| compound | case | theory | remark | result |
|---|---|---|---|---|
| OH adsorbate on bixbyite In₂O₃(111) bearing 3.4 bridging F per nm² from fluorination | coverage 0.56 per nm², intact | r2SCAN+rVV10 | - | shortest bond from adsorbate O to surface In 2.27 Å; largest change in O-H bond length on adsorption -0.002 Å |
| atomic O adsorbed on InP(100)-(2×2), ending in P dimers with one H each | coverage 0.72 per nm² | r2SCAN+rVV10 | a bond of the surface opens | shortest bond from adsorbate O to surface In 2.12 Å; shortest bond from adsorbate O to surface P 1.55 Å |